With r2SCAN ΔSCF, we obtain for an O atom (neighbours In at 2.08 Å (which has 5 O), In at 2.18 Å (5 O), In at 2.25 Å (4 O), In at 2.37 Å (5 O); 2.96 Å from the defect) at an O vacancy holding one H (charge +1; as H on metal; the missing O was bonded to 2 In and 1 Ga; nearest metals In at 1.8 Å, In at 2.2 Å, Ga at 2.8 Å, In at 3.2 Å and In at 3.6 Å) in a-InGaZnO (In:Ga:Zn = 10:1:1) (remark: not checked against measurements; a learned potential made the glass; without the cell's charged background, about 0.2 eV higher per unit of positive charge) an O 1s XPS binding energy shift vs. the mean over O atoms in the defect-free film of 0.18 eV.

With r2SCAN+rVV10, we obtain for a shorted MIM capacitor with a monoclinic (P21/c) HfO₂(001) dielectric and Ru(0001) electrodes (8 cation planes thick, clamped to the polar phase's lattice, twofold axis a along the polar phase's long axis, hcp Ru strained to fit the film, abrupt single-domain model, at the narrower of its two interfaces) (remark: not checked against measurements; the electrode is strained by up to 6.4%) an O(film)–Ru(electrode) contacts per unit interface area of 11.5 per nm², a minimum O(film)–Ru(electrode) interatomic distance d_min of 2.12 Å, a mean interfacial bond length between film O and electrode Ru of 2.21 Å, a Hf(film)–Ru(electrode) contacts per unit interface area of 25.5 per nm², a minimum Hf(film)–Ru(electrode) interatomic distance d_min of 2.87 Å and a mean interfacial bond length between film Hf and electrode Ru of 3.28 Å.

With LAK on r2SCAN geometries, we obtain for a Ga atom (bonded to 4 O; 3.54 Å from the defect) at an O vacancy holding one H (charge -1; as H on metal; the missing O was bonded to 2 In and 1 Zn; nearest metals In at 1.5 Å, In at 1.8 Å, Zn at 2.1 Å, Ga at 3.3 Å and Zn at 3.5 Å) in amorphous InGaZnO₄ with a low mass density of 5.24 g cm⁻³ (remark: such values missed their lab check; a learned potential made the glass; it may ionize in a larger cell; metals trap two of the electrons, and in HSE06 such forms are almost never as stable as charge +1) a NQCC C_Q for Ga-71 of -21.3 MHz.

With DFT-r2SCAN, we obtain for Co substituting for Mo at the (114)[1-10] symmetric tilt grain boundary in C11b MoSi2 (one solute atom per 0.81 nm²) (remark: not checked against measurements; the host has moments that may be an artifact; the fracture surfaces are metastable) a free-surface minus interface segregation energy per solute atom (Rice-Wang, negative = embrittling), with the most stable site on either fracture surface of -1.15 eV, a W_sep(segregated) − W_sep(clean), solute at the lowest-energy site on either fracture surface of -0.23 J/m² and an E(solute at its most stable site on either fracture surface) − E(solute substituted in bulk MoSi₂) of -2.89 eV.

Calculations on the band of the symmetric Ru-Si stretch of SiH bonded to three Ru (one mode per cell) at the reacting site after the step SiH3(NiPr2) → SiH3* + NiPr2* on bare Ru(0001) surface (slab model with a cell area of 1.0 nm²) with r2SCAN+rVV10 (remark: not checked against measurements; the product may have lower forms) yield an IR intensity per cell with the field normal to the surface of 1.5 km/mol.

Calculations on the reaction Al(N(CH3)2)(dmap)* → Al(dmap)* + N(CH3)2* on Al-terminated Ni2Al3(10-11) (dmap: 1-dimethylamino-2-propoxide) with optB88-vdW//rev-vdW-DF2 (remark: the same calculation in rev-vdW-DF2 missed its lab check) yield an activation energy (Ea) relative to the adsorbed reactant state of 1.08 eV.

With DFT-r2SCAN, we obtain for a Ga vacancy near the interface of Al₂O₃ on the Ga-terminated surface of GaAs(001) (distance into GaAs from interface 1 of 6.1 Å, interface 1 being the upper (001) face of GaAs with cation termination, against Al₂O₃, neighbours 4 As) (remark: one site in one model; a metastable level in HSE06; the defect moves or rebonds away from this site; not converged with the cell's size; the same calculation in HSE06 missed its lab check) a thermodynamic charge-state transition energy (+1/0) from the valence band top of GaAs of 0.62 eV.

Calculations on interstitial Mo in galena (PbS) [Fm-3m] with r2SCAN+rVV10 with HSE06 band edges (remark: a lower state may be missing; a charge may not be stable; this method missed its lab check on levels) yield a zero-phonon line (ZPL) for hole capture at q = +3 of 0.46 eV, a structural relaxation energy after a defect of charge +3 captures a hole of 0.34 eV, a mean phonon energy ħω for hole capture at q = +3 of 24 meV, a lower limit of the Huang-Rhys parameter for hole capture at q = +3 of 14.4 and a classical hole capture barrier from the configuration coordinate diagram (initial charge +3) of 0.01 eV.

Calculations on Si replacing Ga complexed with Zn replacing Ga in gallium arsenide (global-minimum configuration found for each charge state) with DD-r2SCAN yield a lowest eigenvalue of the elastic dipole tensor in charge state 0 (positive for lattice expansion) of -2.1 eV, a middle principal value of the elastic dipole tensor Pij at q = 0 (positive = expands the crystal) of -1.9 eV and a largest eigenvalue of the defect force-dipole tensor at charge 0 (positive when the defect expands the lattice) of -1.9 eV.

With r2SCAN on HSE06 geometries, we obtain for Ag replacing Si in β-silicon nitride (charge -1, spin 1, about Cs symmetry, nucleus: N with 2 Si at 1.67 to 1.68 Å and 1 Ag at 2.08 Å, 2.08 Å from the atom with the most spin) (remark: in a test radical the isotropic part was over 25% off the all-electron value) a ¹⁴N Fermi contact hyperfine constant of 24.8 MHz and a dipolar hyperfine coupling T of ¹⁴N (A∥ = A_iso + 2T) of 9.53 MHz.

Calculations on the reaction TiBr4* → TiBr3* + Br* on Al-terminated γ-TiAl(110) precovered with 3.7 CH3CH(CH2)CH3 per nm² (periodic surface cell of 1.37 square nanometres) with harmonic transition-state theory on optB88-vdW//rev-vdW-DF2 (remark: the same calculation in rev-vdW-DF2 missed its lab check on clean surfaces' barriers; the surface itself rearranges; the layer rearranges into a higher form than its reference, and a lower one may exist; may include a further rebuilding of the surface; getting through the layer probably has a higher barrier; no saddle, as the path falls straight to the products; may be too fast, as any rise to the separated fragments isn't counted) yield a common logarithm of the reaction probability per surface collision from the gas phase at 300 °C, layer blocking not included of -0.8.

Calculations on the gas-phase protolysis MnCp2 + HCOOH → Mn(HCOO)Cp + CpH with transition-state theory with Eckart tunneling on ωB97M-V//ωB97X-D3(BJ) (remark: this method missed its lab check on rates; a ground state's spin is unsure) yield a log10 per-collision reaction probability (HPL, 100 °C) of -5.2, a log10 per-collision reaction probability (HPL, 200 °C) of -5.2, a log10 per-collision reaction probability (HPL, 300 °C) of -5.2 and a log10 per-collision reaction probability (HPL, 400 °C) of -5.1.